Within r2SCAN + SOC, LaMnIrSi2 (I-4m2) is found to have an orbital magnetic moment of manganese with spins along the b axis of 0.052 μB, an orbital magnetic moment of iridium with spins along the b axis of 0.008 μB, an orbital magnetic moment of manganese with spins along [1 0 −0.01] of 0.059 μB and an orbital magnetic moment of iridium with spins along [1 0 −0.01] of 0.007 μB.
Within r2SCAN + SOC, Ti3Mn2Ru (P4/mmm) is found to have an orbital contribution to the Mn magnetic moment with spins oriented along the c axis of 0.010 μB, an orbital contribution to the Ru magnetic moment with spins oriented along the c axis of 0.011 μB, an orbital moment per Mn atom (M ∥ a) of 0.012 μB and an orbital moment per Ru atom (M ∥ a) of 0.010 μB.
Within r2SCAN + SOC, Ta<sub>3</sub>MnGa<sub>2</sub>C<sub>2</sub> (tantalum manganese gallium carbide) (#156) is found to have an orbital contribution to the Mn magnetic moment with spins oriented along the c axis of 0.052 μB.
intermetallic MnFeGa (#62) was studied in r2SCAN + SOC, where its orbital moment per Mn atom (M ∥ a) equals 0.016 μB, its orbital moment per Fe atom (M ∥ a) equals 0.044 μB, its orbital moment per Ga atom (M ∥ a) equals 0.001 μB, its orbital contribution to the Mn magnetic moment with spins oriented along the c axis equals 0.013 μB, its orbital contribution to the Fe magnetic moment with spins oriented along the c axis equals 0.045 μB and its orbital contribution to the Ga magnetic moment with spins oriented along the c axis equals -0.003 μB.
intermetallic CrMn<sub>2</sub>Ru (#123) was studied in r2SCAN + SOC, where its orbital contribution to the Cr magnetic moment with spins oriented along the c axis equals -0.005 μB, its orbital contribution to the Mn magnetic moment with spins oriented along the c axis equals 0.016 μB, its orbital moment per Cr atom (M ∥ a) equals -0.010 μB and its orbital moment per Mn atom (M ∥ a) equals 0.017 μB.
KCrS2 (R-3m) was studied in r2SCAN + SOC, where its orbital contribution to the Cr magnetic moment with spins oriented along the c axis equals -0.017 μB and its orbital moment per Cr atom (M ∥ a) equals -0.017 μB.
ScFe3Ge2 (P63/mmc) was studied in r2SCAN + SOC, where its orbital contribution to the Sc magnetic moment with spins oriented along the c axis equals -0.013 μB and its orbital moment per Sc atom (M ∥ a) equals -0.019 μB.
Within r2SCAN + SOC, MnCoB<sub>2</sub> (manganese cobalt boride) (#38) is found to have an orbital moment per Mn atom (M ∥ a) of 0.009 μB and an orbital contribution to the Mn magnetic moment with spins oriented along the c axis of 0.010 μB.
Within r2SCAN + SOC, intermetallic Mn<sub>2</sub>Pd<sub>3</sub>In (#65) is found to have an orbital moment per Mn atom (M ∥ a) of 0.012 μB and an orbital magnetic moment of manganese with spins along the b axis of 0.009 μB.
Within r2SCAN + SOC, V<sub>12</sub>FeSi<sub>3</sub> (vanadium iron silicide) (#47) is found to have an orbital magnetic moment of iron with spins along the b axis of 0.027 μB and an orbital contribution to the Fe magnetic moment with spins oriented along the c axis of 0.028 μB.
Within r2SCAN + SOC, Y2IrO6 (P42/mnm) is found to have an orbital contribution to the Ir magnetic moment with spins oriented along the c axis of -0.011 μB and an Ir orbital moment for magnetization along [1 −1 0] of -0.033 μB.
Within r2SCAN + SOC, Mn2NiAl (I-4m2) is found to have an orbital moment per Ni atom (M ∥ a) of 0.016 μB.
CrNb<sub>2</sub>S<sub>6</sub> (chromium niobium sulfide) (#12) was studied in r2SCAN + SOC, where its orbital magnetic moment of chromium with spins along [0.90 0 1] equals -0.017 μB, its orbital magnetic moment of niobium with spins along [0.90 0 1] equals -0.005 μB, its orbital magnetic moment of chromium with spins along [−0.12 0 1] equals -0.011 μB and its orbital magnetic moment of niobium with spins along [−0.12 0 1] equals -0.005 μB.
Within r2SCAN + SOC, CrB6H16 (P-1) is found to have an orbital magnetic moment of chromium with spins along [1 0.35 0.28] of -0.026 μB and an orbital magnetic moment of chromium with spins along [−0.02 1 0.10] of -0.010 μB.
intermetallic ScNbFe<sub>2</sub> (#123) was studied in r2SCAN + SOC, where its orbital contribution to the Fe magnetic moment with spins oriented along the c axis equals 0.023 μB and its orbital moment per Fe atom (M ∥ a) equals 0.023 μB.
Within r2SCAN + SOC, ferric arsenate (FeAsO<sub>4</sub>) (#31) is found to have an orbital contribution to the Fe magnetic moment with spins oriented along the c axis of 0.016 μB and an orbital magnetic moment of iron with spins along the b axis of 0.015 μB.
Within r2SCAN + SOC, intermetallic Zr<sub>2</sub>TaFe (#99) is found to have an orbital moment per Ta atom (M ∥ a) of -0.017 μB.
intermetallic CoNi<sub>8</sub>Cu<sub>2</sub> (#12) was studied in r2SCAN + SOC, where its orbital magnetic moment of cobalt with spins along [0.36 0 1] equals 0.086 μB.
Within r2SCAN + SOC, LaFeRhSi<sub>2</sub> (lanthanum iron rhodium silicide) (#119) is found to have an orbital contribution to the La magnetic moment with spins oriented along the c axis of -0.004 μB, an orbital contribution to the Fe magnetic moment with spins oriented along the c axis of 0.029 μB, an orbital contribution to the Rh magnetic moment with spins oriented along the c axis of 0.002 μB, an orbital contribution to the Si magnetic moment with spins oriented along the c axis of -0.005 μB, an orbital magnetic moment of lanthanum with spins along the b axis of -0.001 μB and an orbital magnetic moment of iron with spins along the b axis of 0.066 μB.
intermetallic FeNiPt<sub>2</sub> (#123) was studied in r2SCAN + SOC, where its orbital contribution to the Fe magnetic moment with spins oriented along the c axis equals 0.071 μB, its orbital contribution to the Pt magnetic moment with spins oriented along the c axis equals 0.077 μB, its orbital moment per Fe atom (M ∥ a) equals 0.072 μB, its orbital moment per Ni atom (M ∥ a) equals 0.056 μB and its orbital moment per Pt atom (M ∥ a) equals 0.094 μB.
Within r2SCAN + SOC, Sr<sub>2</sub>MnHfO<sub>6</sub> (strontium manganese hafnium oxide) (#12) is found to have an orbital magnetic moment of manganese with spins along [0.71 −0.52 1] of -0.021 μB and an orbital magnetic moment of manganese with spins along [0.56 1 −0.34] of -0.021 μB.
intermetallic Cr<sub>2</sub>CoRu (#47) was studied in r2SCAN + SOC, where its orbital contribution to the Ru magnetic moment with spins oriented along the c axis equals 0.046 μB and its orbital moment per Ru atom (M ∥ a) equals 0.049 μB.
Within r2SCAN + SOC, LaMn2Si2 (I4/mmm) is found to have an orbital contribution to the Mn magnetic moment with spins oriented along the c axis of 0.007 μB and an orbital moment per Mn atom (M ∥ a) of 0.010 μB.
intermetallic Sc<sub>3</sub>Co<sub>2</sub>IrSn<sub>3</sub> (#189) was studied in r2SCAN + SOC, where its orbital contribution to the Sc magnetic moment with spins oriented along the c axis equals 0.001 μB, its orbital contribution to the Co magnetic moment with spins oriented along the c axis equals 0.078 μB, its orbital contribution to the Ir magnetic moment with spins oriented along the c axis equals -0.001 μB and its Sc orbital moment for magnetization along [120] equals -0.005 μB.
Ag<sub>2</sub>MnAlTe<sub>4</sub> (silver manganese aluminum telluride) (#82) was studied in r2SCAN + SOC, where its orbital contribution to the Mn magnetic moment with spins oriented along the c axis equals 0.037 μB, its orbital contribution to the Te magnetic moment with spins oriented along the c axis equals 0.029 μB, its orbital moment per Mn atom (M ∥ a) equals 0.047 μB and its orbital moment per Te atom (M ∥ a) equals 0.031 μB.
beta-iron monoboride (#62) was studied in r2SCAN + SOC, where its orbital magnetic moment of iron with spins along the b axis equals 0.032 μB and its orbital magnetic moment of iron with spins along [0.01 0 1] equals 0.032 μB.
gadolinium aluminate (GdAlO<sub>3</sub>) (#74) was studied in r2SCAN + SOC, where its orbital contribution to the Gd magnetic moment with spins oriented along the c axis equals 0.015 μB and its orbital moment per Gd atom (M ∥ a) equals 0.014 μB.
SrFeNiAs<sub>2</sub> (strontium iron nickel arsenide) (#119) was studied in r2SCAN + SOC, where its orbital contribution to the Fe magnetic moment with spins oriented along the c axis equals 0.046 μB, its Fe orbital moment for magnetization along [110] equals 0.065 μB and its Ni orbital moment for magnetization along [110] equals -0.006 μB.
intermetallic Zr<sub>4</sub>FePt (#97) was studied in r2SCAN + SOC, where its orbital moment per Zr atom (M ∥ a) equals -0.006 μB and its orbital moment per Pt atom (M ∥ a) equals 0.023 μB.
intermetallic HfTi<sub>5</sub>Mn<sub>4</sub> (#123) was studied in r2SCAN + SOC, where its orbital contribution to the Hf magnetic moment with spins oriented along the c axis equals -0.030 μB and its orbital moment per Hf atom (M ∥ a) equals -0.017 μB.
Within r2SCAN + SOC, TiCrB4 (P6/mmm) is found to have an orbital contribution to the Cr magnetic moment with spins oriented along the c axis of -0.018 μB and an orbital moment per Cr atom (M ∥ a) of -0.017 μB.
intermetallic VPd<sub>5</sub>Pt<sub>6</sub> (#71) was studied in r2SCAN + SOC, where its orbital contribution to the V magnetic moment with spins oriented along the c axis equals 0.037 μB.